gas-phase reaction TiPhCl3 → TiCl3 + Ph by ωB97M-V//PBE0-D3(BJ) (remark: not checked against measurements; unsure, as CCSD(T) disagrees) → bond dissociation enthalpy, ΔH_298 241.7 kJ mol⁻¹, ΔG_rxn at 298 K and 1 bar 191 kJ mol⁻¹, ΔG_rxn at 500 K and 1 bar 155 kJ mol⁻¹, ΔG_rxn at 700 K and 1 bar 119 kJ mol⁻¹
gas-phase reaction MgClI → MgCl + I by CCSD(T)//PBE0-D3(BJ) (remark: not checked against measurements) → bond dissociation enthalpy, ΔH_298 325.5 kJ mol⁻¹
gas-phase reaction Mg(vinyl)2 → Mg(vinyl) + vinyl by ωB97M(2)//PBE0-D3(BJ) (remark: not checked against measurements) → bond dissociation enthalpy, ΔH_298 297.9 kJ mol⁻¹
the gas-phase reaction Ir(iPr-amd)(chd) → Ir(chd) + iPr-amd, chd: 1,3-cyclohexadiene, iPr-amd: N,N'-diisopropylacetamidinato by r2SCAN-D4//PBE0-D3(BJ) (remark: not checked against measurements) → bond dissociation enthalpy, ΔH_298 467.9 kJ mol⁻¹
gas-phase reaction Ir(CO)3(NO) → Ir(CO)3 + NO by ωB97M(2)//PBE0-D3(BJ) (remark: not checked against measurements) → bond dissociation enthalpy, ΔH_298 203.9 kJ mol⁻¹
the gas-phase reaction BiCl2(NEt2) → BiCl2 + NEt2 by PBE0-D3(BJ) (remark: not checked against measurements) → bond dissociation enthalpy, ΔH_298 178.0 kJ mol⁻¹, ΔS of reaction at T = 298 K and p = 1 bar 189 J/(mol K)
gas-phase reaction TiF2(OH)2 → TiF2(OH) + OH by r2SCAN-D4//PBE0-D3(BJ) (remark: not checked against measurements) → bond dissociation enthalpy, ΔH_298 460.4 kJ mol⁻¹
gas-phase reaction Si(OMe)3(hfac) → Si(OMe)3 + hfac, hfac: hexafluoroacetylacetonato by ωB97M(2)//PBE0-D3(BJ) (remark: not checked against measurements) → bond dissociation enthalpy, ΔH_298 467.0 kJ mol⁻¹
gas-phase reaction AsCl2(NH2) → AsCl2 + NH2 by CCSD(T)//PBE0-D3(BJ) (remark: not checked against measurements) → bond dissociation enthalpy, ΔH_298 287.4 kJ mol⁻¹
gas-phase reaction Hf(NMe2)3(NC4H8) → Hf(NMe2)3 + NC4H8, NC4H8: pyrrolidino by ωB97M(2)//PBE0-D3(BJ) (remark: not checked against measurements) → bond dissociation enthalpy, ΔH_298 395.0 kJ mol⁻¹
gas-phase reaction CF → C + F by r2SCAN-D4//PBE0-D3(BJ) → bond dissociation enthalpy, ΔH_298 556.9 kJ mol⁻¹
gas-phase reaction Ag(dmap) → Ag + dmap, dmap: 1-dimethylamino-2-propoxo by CCSD(T)//PBE0-D3(BJ) (remark: not checked against measurements) → bond dissociation enthalpy, ΔH_298 234.6 kJ mol⁻¹